DFT results

1. H_i near SiO2/4H-SiC on the polar (0001) and (0001̄) faces (model 3), 1.2 Å into the amorphous SiO2 from interface 1, the Si face, (0001), of 4H-SiC against SiO2, bonded to 1 C at charge +1, bonded to 1 Si at charge -1: HSE06 (remark: one site in one model; this method missed its lab check) thermodynamic transition level ε(+1/0) relative to the 4H-SiC valence band maximum 1.76 eV, E_CBM − ε(+1/0) in 4H-SiC 1.37 eV, ε(+1/0) − E_VBM, a-SiO2 4.32 eV, EC − Et (+1/0, a-SiO2) 3.15 eV, thermodynamic transition level ε(0/-1) relative to the 4H-SiC valence band maximum 2.72 eV, E_CBM − ε(0/-1) in 4H-SiC 0.41 eV